{"formula": "amorphous In-Zn-O with In:Zn = 1:3", "case": "interstitial H (charge 0; as H on metal; nearest metals Zn at 1.7 Å, Zn at 2.0 Å, Zn at 2.0 Å, Zn at 2.7 Å and Zn at 3.1 Å)", "xc": "r2SCAN", "remark": "not checked against measurements; a learned potential made the glass; the structure isn't a minimum in HSE06; this form is never the stable one in HSE06", "standard deviation of the whole ESR pattern from In, Ga and H hyperfine splittings [mT]": 12.8, "standard deviation of the whole ESR pattern from In, Ga and H hyperfine splittings (without the nucleus that adds most) [mT]": 1.2, "participation ratio of the spin (as a share of a cell of about 150 atoms)": 0.055}
{"formula": "Si–Si bond rupture in aqueous medium with HF as the etching species (silicon represented by the cluster SiH(SiH3)2–SiH3)", "case": "3 further explicit waters, etchant at 1 mol/L, direct path with no adduct", "xc": "PBE0-D3(BJ)/SMD//B3LYP-D4", "remark": "this method missed its lab check", "Gibbs energy of the reactant complex relative to the separated reactants (25 °C) [kJ/mol]": 31.0, "Gibbs energy of the transition state relative to the separated reactants (Si-F forms, Si-Si breaks and 3 H transfers, 25 °C) [kJ/mol]": 125.9, "Gibbs energy of the product complex relative to the separated reactants (25 °C) [kJ/mol]": -7.0}
{"formula": "a free-standing (-101) film of 8 cation layers cut from monoclinic (P21/c) Hf0.5Zr0.5O2", "case": "Hf and Zr in alternate planes, with 1 × (O replaced by 2 Cl) on each face per 35 Å² cell", "xc": "r2SCAN+rVV10", "remark": "not checked against measurements", "effective coordination number in cation layer 1 (counted from the surface, mean of both faces)": 5.8, "effective coordination number in cation layer 2 (counted from the surface, mean of both faces)": 6.7, "effective coordination number in cation layer 3 (counted from the surface, mean of both faces)": 6.7, "effective coordination number in cation layer 4 (counted from the surface, mean of both faces)": 6.8}
{"formula": "low-density a-InGaZnO4 (ρ = 4.75 g/cm³)", "case": "O atom (bonded to 1 In and 2 Ga; 3.47 Å from the defect) at interstitial H (charge +1; as a hydroxyl; nearest metals Ga at 2.6 Å, In at 2.8 Å, Ga at 2.9 Å, Zn at 3.0 Å and Zn at 3.4 Å)", "xc": "r2SCAN", "remark": "not checked against measurements; a learned potential made the glass; without the cell's charged background, about 0.2 eV higher per unit of positive charge; with the core hole its sign may differ", "initial-state O 1s binding-energy shift (relative to its element's mean in the defect-free film) [eV]": 0.19, "initial-state O 1s binding-energy shift (relative to the same atom without the defect) [eV]": 0.07}